Calculated properties

r2SCAN+rVV10 gives PuH2I3 [P-1, no. 2] a 6d orbital population per Pu atom (occupied states) of 2.0, a 5f orbital population per Pu atom (occupied states) of 5.3, a centroid of the occupied Pu 5f PDOS (E_VBM = 0) of -0.64 eV, a 1s orbital population per H atom (occupied states) of 1.0, a centroid of the occupied H 1s PDOS (E_VBM = 0) of -5.12 eV and a 5p orbital population per I atom (occupied states) of 5.2.
r2SCAN+U+rVV10 gives RbMnNpBr6 [P-31c, no. 163] a Br local moment of 0.00 μB.